Calculated properties

Experiment gives PbSe (Fm-3m) an electron affinity of 4.2 eV. With HSE06, we obtain for the (110) surface of rock-salt PbSe (Fm-3m) (4.4 Å film) an electron affinity χ of 3.05 eV.

With r2SCAN+rVV10, we obtain for the (11-20) surface of Ti4CrFe2Ni (R3m) (10.6 Å film) (remark: doubtful) an electron work function of 4.59 eV.

With GFN1-xTB (tight binding), we obtain for SnGe (P63mc) a C44 of 19.02 GPa, a Poisson's ratio from the Hill-averaged bulk and shear moduli of 0.340, a longitudinal wave velocity of the polycrystalline aggregate of 4.138 km s⁻¹, a S-wave velocity of the polycrystalline material of 2.037 km s⁻¹ and an elastic-constant Debye temperature T_D of 223.6 K.

With PET-OMat-S (machine-learned potential), we obtain for Ti2SiTe6 (C2/m) a lowest ω_opt(Γ) (< 0 if imaginary) of 50.50 1/cm.

With MACE-MPA-0 (machine-learned potential), we obtain for a neutral In antisite on the Al site in indium aluminum oxide InAlO3 (R3c) (40-atom host supercell, chemical potentials taken from the elemental phases) an E_form of 4.31 eV.

Calculations on the (010) face of ordered GaAs0.2Sb0.8 (Cm) (thickness t = 8.5 Å) with PBEsol yield a mean NN distance of 2.561 Å, a vertical distance between the film's topmost and bottommost nuclei of 7.103 Å and a minimum atomic pair distance r_min of 2.435 Å.

Calculations on a sheet of Ta3NbS8 (P-3m1) (1 layer) with r2SCAN+SOC (remark: doubtful: it includes the strain energy of another functional's geometry) yield an enthalpy of formation of -1.18 eV/atom.

In the lab, SiC (4H, P63mc) shows an electron affinity of 3.2 eV. With HSE06, we obtain for the (100) face of SiC (C2/m) (thickness t = 19.9 Å) an electron affinity χ of 3.19 eV.

Calculations on 4H-Mn2SrBaO6 with PBEsol (remark: not the ground state) yield a length of lattice vector a of 5.537 Å and a cell length c of 9.075 Å.

Calculations on Ge substituting for Si in Li2CaSiO4 (I-42m) (1 in 4) with PBEsol yield a length of lattice vector a of 5.047 Å, a cell length c of 6.481 Å, a doped-site bond distance d_avg, averaged over the 4 nearest neighbours of 1.762 Å and a relative variation of the volume per atom of 1.529 %.

With SCAN, we obtain for the (001) face of rock-salt NaF (Fm-3m) (thickness t = 11.6 Å) (remark: doubtful: it includes the strain energy of another functional's geometry) a surface energy of 0.40 J/m^2.

With PBE, we obtain for the (010) surface of CdPbO2 (P21/m) (6.0 Å film) an electron affinity χ of 2.94 eV.